First-principles data

Cu₂SiTe₃ (Cc) was studied in HSE06, where its calculated direct band gap equals 1.00 eV.